We ran RPBE on rescaled rev-vdW-DF2 geometries on substitutional O at the Ti site 4.6 Å below the Si/Ti-terminated C54-TiSi<sub>2</sub>(131) surface (oxygen atom shifts off its nominal site on relaxing, crystal axes a < b < c) (remark: the same calculation in rev-vdW-DF2 missed its lab check on pure metals) and found that its substitution energy (O taken from gaseous H2O minus H2, Ti returned to solid Ti) is 3.71 eV.